First-principles data

Task: estimate the HSE06 on r²SCAN geometries result for a Zn atom (neighbours O at 1.89, 1.94, 2.11 and 2.13 Å; nearest metal Ga at 2.73 Å; 3.78 Å from the defect) at an O vacancy (charge +2; the missing O was bonded to 2 Ga and 1 Zn; nearest metals Ga at 1.9 Å, Zn at 1.9 Å, Ga at 2.0 Å, Zn at 3.2 Å and Zn at 3.3 Å) in InGaZnO4 quenched into the amorphous state at 3 K ps⁻¹ (remark: such values missed their lab check; a learned potential made the glass).
Answer: quadrupole coupling C_Q of ⁶⁷Zn -27.9 MHz and field-gradient asymmetry η 0.76